[r2SCAN-L] Zr2CO [P4/mmm]: N(E) within ~0.2 eV of EF = 0.378 states/eV per atom, Fermi-surface average of vF = 7.176 10⁵ m/s
[DFT (PBEsol)] NbMo2CN2 [Amm2]: N(E) within ~0.2 eV of EF = 0.327 states/eV per atom, Voigt–Reuss–Hill shear modulus = 242.6 GPa, E_VRH = 596.1 GPa, directionally averaged bare plasma frequency = 4.345 eV, direction-averaged ρλ = 12.84 10⁻¹⁶ Ω m², Poisson's ratio (Voigt–Reuss–Hill average) = 0.229
[DFT (r2SCAN)] Mo-Pt compound MoPt3 [Pmmn], -1.6% biaxial strain in the (100) plane: N(E) within ~0.2 eV of EF = 0.624 states/eV per atom, energy relative to the unstrained structure = 13.67 meV per atom, mean biaxial stress (tension positive) = -9.379 GPa
[DFT (PBEsol)] Ta-Ni-Co compound TaNiCo4 [F-43m]: N(E) within ~0.2 eV of EF = 1.720 states/eV per atom, spin polarization around the Fermi energy = -66.03 %, Voigt–Reuss–Hill shear modulus = 100.7 GPa, E_VRH = 264.8 GPa, c11 = 370.2 GPa, c12 = 172.6 GPa